Simulation summary

compound, symmetry, functional, "formation energy of a 5 nm particle, from slabs that a learned potential relaxed and DFT didn't [eV per atom]"
ZnGeO3, P4/mbm, "r2SCAN+rVV10, with faces that a learned potential relaxed and DFT didn't", -1.581